Computed values

According to r2SCAN, Zn substituting for Ni in SrCuNiP2 (space group I-4m2) (1 in 5) has a substitutional energy of 0.78 eV.

According to r²SCAN+D3(BJ), ordered AlAs₀.₅Sb₀.₅ (space group Pmc2₁, No. 26) has a CBM effective mass of 0.20 m_e.

According to HSE06, Sr₄Cu₄Si₇Ge (space group Cm, No. 8) has a mean density of states in a window of roughly ±0.4 eV centred on EF of 0.272 states/eV per atom.

At the optB88-vdW level, the point defect Br_S (4-fold site) in Rh₃S₈ (space group R3̄, No. 148) (1-in-24 replacement) shows a substitutional energy of 1.25 eV.

According to N12, LaRuSbO₆(112̄0) (space group P312, No. 149) (7.9-Å-thick slab) has a largest local spin magnetic moment μ_spin of 1.335 μB.

At the r²SCAN-L level, CaAu₄Ag₂(101) (space group I4/mmm, No. 139) (12.8-Å-thick slab) shows a mean density of states in a window of roughly ±0.2 eV centred on EF of 0.305 states/eV per atom.

According to TPSS, TaNbWMo (space group F4̄3m, No. 216) has a mean density of states in a window of roughly ±0.4 eV centred on EF of 0.742 states/eV per atom.

According to r2SCAN, SrAgZnSi2 (space group I-4m2) has a mean density of states in a window of roughly ±0.4 eV centred on EF of 0.216 states/eV per atom.